Calculated properties

| Formula | System | Method | Nearest-neighbour O_ads–Ir_surf distance [Å] | Longest C-C bond length in the adsorbate [Å] | Length of the C–H bond in the adsorbed state [Å] | Length of the C–O bond in the adsorbed state [Å] |
|---|---|---|---|---|---|---|
| CH3CH(CH3)OH adsorbed on Ir(111) precovered with 11.6 F per nm² | 1.03 nm² cell | rev-vdW-DF2 | 2.06 | 1.52 | 1.14 | 1.48 |